First-principles data

compound	case	functional	remark	¹¹⁵In hyperfine tensor average (Axx + Ayy + Azz)/3 [MHz]	principal value of A(¹¹⁵In) with the smallest magnitude [MHz]	¹¹⁵In hyperfine interaction along the principal axis of second-strongest coupling [MHz]	principal value of A(¹¹⁵In) with the largest magnitude [MHz]
low-density amorphous structure of InGaZnO₄ at 4.75 grams per cubic centimetre	In atom (neighbours O at 2.09, 2.14 and 2.31 Å; nearest metal Ga at 3.15 Å; 3.17 Å from the defect) with the most spin in its sphere at an O vacancy holding one H (charge 0; as H on metal; the missing O was bonded to 2 In and 1 Ga; nearest metals Ga at 1.6 Å, In at 2.3 Å, In at 3.2 Å, Ga at 3.3 Å and In at 3.6 Å)	HSE06 on r2SCAN geometries	not checked against measurements; a learned potential made the glass; this method's Ga and In couplings were 30 to 70% too small in two measured radicals; the isotropic part lacks core polarization; this form is never the stable one in HSE06	8192	8123	8125	8329